First-principles data

ωB97X-D3(BJ) predicts that the reactant complex of the gas-phase ligand exchange WH2Br3 + BH3 → WH3Br2 + BH2Br (doublet) has an interatomic distance R(W-Br) for the bond cleaved during the reaction of 2.43 Å, a W-Br Mayer bond order (bond broken by the reaction) of 1.14, an interatomic distance R(B-H) for the bond cleaved during the reaction of 1.28 Å, a B-H Mayer bond order (bond broken by the reaction) of 0.62, a W–H distance (bond formed in the reaction) of 1.92 Å and a Mayer bond order of the new W–H bond made by the reaction of 0.32.